{"compound": "ScF3(100) at its fivefold site", "system": "reaction Sc(PEt3)* + 3 F* → Sc vacancy + ScF3(PEt3)(g) at a top Sc atom (originally bonded to 5 F), 1.62 nm² cell", "method": "ωB97M-V//r2SCAN+rVV10", "remark": "not checked against measurements; includes a rearrangement of the surface; the vacancy's form may be peculiar to r2SCAN+rVV10", "etch product desorption energy [eV]": 5.86}
{"compound": "(0001) surface of fluorinated α-Al2O3, 10.2 F atoms/nm²", "system": "reaction Al(OiPr)3* → Al vacancy + Al(OiPr)3(g) at a top Al atom (originally bonded to 3 F and 3 O), rebuilt surface, 1.37 nm² simulation cell", "method": "ωB97M-V//r2SCAN+rVV10", "remark": "not checked against measurements; the surface has many rebuilt forms, and lower ones may exist", "etch product desorption energy [eV]": 7.44}
{"compound": "α-AlF3(01-12) at its sixfold site", "system": "reaction Al(CO)2* + 3 F* → Al vacancy + AlF3(CO)2(g) at a top Al atom (originally bonded to 6 F), 1.92 nm² cell", "method": "ωB97M-V//r2SCAN+rVV10", "remark": "not checked against measurements; a state may be metastable", "etch product desorption energy [eV]": 2.83}
{"compound": "fluorinated (-111) surface of monoclinic HfO2 with 18.3 F atoms per nm²", "system": "reaction Hf(OCH3)3* + F* → Hf vacancy + HfF(OCH3)3(g) at a top Hf atom (originally bonded to 6 F; already out on the surface, 6.3 Å from its lattice site), rebuilt surface, 1.31 nm² simulation cell", "method": "rev-vdW-DF2//r2SCAN+rVV10", "remark": "not checked against measurements; includes a rearrangement of the surface; the surface has many rebuilt forms, and lower ones may exist; the surface is metastable, as it has a lower form", "etch product desorption energy [eV]": 2.63}
{"compound": "β-ZrF4(100) with one added ZrF4 unit", "system": "reaction Zr(OH)3* + F* → ZrF(OH)3(g) at the added Zr atom (originally bonded to 6 F), 1.54 nm^2 surface supercell", "method": "r2SCAN+rVV10", "remark": "not checked against measurements", "etch product desorption energy [eV]": 3.05}
{"compound": "SnF4 surface with (001) orientation", "system": "reaction Sn(NH2)4* → Sn vacancy + Sn(NH2)4(g) at a top Sn atom (originally bonded to 6 F), 1.65 nm^2 surface supercell", "method": "rev-vdW-DF2//r2SCAN+rVV10", "remark": "not checked against measurements; a state may be metastable", "etch product desorption energy [eV]": 5.62}
{"compound": "SrF2(111)", "system": "reaction Sr(acnac)2* → Sr vacancy + Sr(acnac)2(g) (acnac = 4-iminopent-2-en-2-olate) at a top Sr atom (originally bonded to 7 F), 1.29 nm² cell", "method": "RPBE//r2SCAN+rVV10", "remark": "not checked against measurements", "etch product desorption energy [eV]": 1.87}
{"compound": "MgF2 surface with (110) orientation", "system": "reaction Mg(N2H4)* + 2 F* → Mg vacancy + MgF2(N2H4)(g) at a top Mg atom (originally bonded to 5 F), 1.58 nm^2 surface supercell", "method": "RPBE//r2SCAN+rVV10", "remark": "not checked against measurements", "etch product desorption energy [eV]": 4.52}
{"compound": "clean Y2O3(111) surface of the bixbyite phase", "system": "reaction Y(SCH3)3* + 3 H* (on O) → Y vacancy holding 3 H + Y(SCH3)3(g) at a top Y atom (originally bonded to 5 O), 1.94 nm^2 surface supercell", "method": "ωB97M-V//r2SCAN+rVV10", "remark": "not checked against measurements; a state may be metastable", "etch product desorption energy [eV]": 7.63}
{"compound": "CuCl2(001)", "system": "reaction Cu(OiPr)2* → Cu vacancy + Cu(OiPr)2(g) at a top Cu atom (originally bonded to 4 Cl), 1.67 nm² cell", "method": "RPBE//r2SCAN+rVV10", "remark": "not checked against measurements; a lower magnetic state may exist; a state may be metastable; its electronic state is in doubt", "etch product desorption energy [eV]": 0.04}
{"compound": "ZnF2 surface with (110) orientation", "system": "reaction Zn(CF3COO)* + F* → Zn vacancy + ZnF(CF3COO)(g) at a top Zn atom (originally bonded to 5 F), 1.65 nm^2 surface supercell", "method": "HSE06-D3(BJ)//r2SCAN+rVV10", "remark": "not checked against measurements", "etch product desorption energy [eV]": 4.03}
{"compound": "rutile SnO2(110) fluorinated to a coverage of 9.3 F atoms/nm²", "system": "reaction Sn(OiPr)4* → Sn vacancy + Sn(OiPr)4(g) at a top Sn atom (originally bonded to 5 O and 1 F), 1.29 nm^2 surface supercell", "method": "r2SCAN+rVV10", "remark": "not checked against measurements; a state may be metastable; crowded by its periodic images; sensitive to the slab's thickness", "etch product desorption energy [eV]": 3.20}